First-principles data

Calculations on antipolar orthorhombic (Pbca) ZrO2 doped with 3.12 cat.% Ca, charge-compensated by oxygen vacancies on 1.56% of the O sites (clamped to the polar phase's (111) plane at -2% biaxial strain, in its own lowest orientation, one quasi-random Zr31CaO63 cell) with r2SCAN+rVV10 yield a mean Bader charge of Ca of 1.57 e, a mean Bader charge of Zr of 2.68 e and a mean Bader charge of O of -1.34 e.